DFT results

Calculations on Pd3Pt5 (R-3m, no. 166) with r²SCAN yield an enthalpy of formation of -0.04 eV/atom. Calculations on Pt3Se4Te2 (P-3m1, no. 164) with GGA-PBEsol (remark: doubtful: it includes the strain energy of another functional's geometry) yield an enthalpy of formation of -0.34 eV/atom. Calculations on CdMgSb4Si2 (I-4, no. 82) with PET-OMAD-S (machine-learned potential) yield an enthalpy of formation of 0.03 eV/atom. With LDA, we obtain for CaF6Sn (Fm-3m, no. 225) an enthalpy of formation of -3.35 eV/atom. Calculations on B2Nb3 (P4/mbm, no. 127) with AM05 yield an enthalpy of formation of -0.69 eV/atom. Calculations on LiC (Immm) with LDA (remark: doubtful: it includes the strain energy of another functional's geometry) yield an enthalpy of formation of 0.08 eV/atom. In the lab, it shows a formation enthalpy of -13.9 kcal/mol for Li2C2. Calculations on LiAlH2 (Cmcm) with WC yield an enthalpy of formation of -0.11 eV/atom. With LDA, we obtain for BaO3Sb (R-3, no. 148) an enthalpy of formation of -2.44 eV/atom. With HSE, we obtain for CdCsF6Sc (P312, no. 149) an enthalpy of formation of -3.30 eV/atom. With LDA, we obtain for AlNaPoTe (Ima2, no. 46) (remark: doubtful: it includes the strain energy of another functional's geometry) an enthalpy of formation of -0.53 eV/atom. Calculations on Cd5PbTe6 (R3, no. 146) with PET-OMAD-S (machine-learned potential) yield an enthalpy of formation of -0.32 eV/atom. Calculations on CaAuSi (P-6m2) with GGA-PBEsol (remark: doubtful: it relaxed to a cell whose proportions differ from the given one's by over 8%) yield an enthalpy of formation of -0.69 eV/atom.